Simulation summary

Crystal  Symmetry  Theory  Result
BSiPN4  R3, rhombohedral  r2SCAN meta-GGA  orientationally averaged effective hole mass (harmonic average) 1.158 mₑ
Mg2SeTe  P4/mmm, tetragonal  PET-OMat-S (machine-learned potential)  cell volume per atom 23.9 Å3/atom